| Crystal | Symmetry | Case | Theory | Remark | Theoretical electronic band gap [eV] |
|---|---|---|---|---|---|
| Al2WTi2 | C2/m | P = 15 GPa | LDA | - | 0.00 |
| NiCu6 | R-3 | - | rMS-RPBEl | - | 0.00 |
| Al6CuRu3 | P3m1 | - | r²SCAN | - | 0.00 |
| PtTiSn2Se8 | P2/m | P = 2 GPa | HSE06 | - | 0.00 |
| FeOsSrSe6 | P-31m | - | HSE06 | not the ground state | 0.00 |
| C6H6BIO2 | P-1 | - | RS-DDH | - | 5.82 |
| Bi2Au3KRb2 | R-3m | +3% [0001]/[11-20] shear strain | HSE06 | - | 1.46 |
| CoLaH5 | Immm | P = 8 GPa | HSEsol | - | 0.00 |
| C4H12Br4FeN | F-43m | - | DD-RSH-CAM | - | 6.02 |
| RbLiZnTe2 | I-4m2 | on the lattice of KLiZnTe2 | DD-RSH-CAM | - | 2.97 |
| Ir6MoNb | P-6m2 | ε = +2.4% along [1-100], all other strain components zero | r²SCAN | - | 0.00 |
| Al3Rh5 | Cmmm | at the lattice parameters of Pd5Al3 | r²SCAN | - | 0.00 |
| Zr3Pd3Al2Ga | Ama2 | - | HSE06 | - | 0.00 |
| LuNiC2 | P4/nmm | - | PBEsol+SOC | - | 0.00 |
| beta-uranium disilicide | - | (10-10)-plane biaxial strain: +1% | r²SCAN | - | 0.00 |
| ZnHg3Cd2Te6 | Cm | P = 4 GPa | r²SCANh | - | 0.94 |
| Sn2RhNiLa | P4/nmm | (001)-plane biaxial strain: -4.5% | MS1 | - | 0.00 |
| VSb2S6 | R3 | - | HSE06+D3(BJ) | - | 0.00 |
| molybdenum(III) sulfide | P21/m | (001) in-plane biaxial strain of +2.25%, no out-of-plane cell relaxation | r²SCAN | - | 0.00 |
| Lu2NO | Imma | - | r²SCAN | - | 0.00 |
| Y4SeS2 | R-3m | - | PBEsol | - | 0.00 |
| SnSbSe | Pnna | - | rev-vdW-DF2 | - | 0.71 |
| Sn2Si2SbPAs2 | C2 | - | PBEsol | - | 0.00 |
| Fe6PtNi | P4/mmm | P4/mmm order with 33% unlike pairs | PBEsol+DMFT | - | 0.00 |